Q: What does RPBE on rescaled r²SCAN geometries give for diffusion of interstitial boron in Ni3Si [Pm-3m] (remark: not checked against measurements)?
A: The classical energy barrier to three-dimensional migration (no ZPE) is 1.30 eV and the E_m for 3D diffusion (incl. r2SCAN ZPE) is 1.25 eV.

Q: What does RPBE on rescaled r²SCAN geometries give for diffusion of interstitial hydrogen in Ti2AlC [P63/mmc] (remark: not checked against measurements)?
A: The classical energy barrier to three-dimensional migration (no ZPE) is 1.85 eV and the E_m for 3D diffusion (incl. r2SCAN ZPE) is 1.90 eV.